DFT results

formula; space group; functional; K0 [GPa]; experiment
Ba8Mn8O21; Pm; r²SCAN+U; 105; -
monoclinic Mn5Si3O12; C2/c; r2SCAN; 153; Mn5Si3O12 (garnet (blythite), Ia-3d): bulk modulus 151.6 GPa (isothermal, high-pressure X-ray diffraction)
ScAlN2; Pmc21; r²SCAN+rVV10; 153; -
rhombohedral WPd4; R-3m; r²SCAN+rVV10; 220; -
cubic ScMg2Ag; Fm-3m; r2SCAN; 59; -
orthorhombic YSi; Pnma; r2SCAN; 93; -
cubic Ti6Al2O; Fm-3m; r2SCAN; 143; -
monoclinic Hg8Bi; C2/m; r²SCAN+rVV10; 34; -
tetragonal CaFeP; P4/nmm; r2SCAN; 74; -
Ti2InC MAX phase; -; r²SCAN+rVV10; 142; bulk modulus 148 GPa (MAX phase)
tetragonal UFeRh2; P4/mmm; r2SCAN; 170; -
tetragonal HgTl2; I4/mmm; r²SCAN+rVV10; 37; -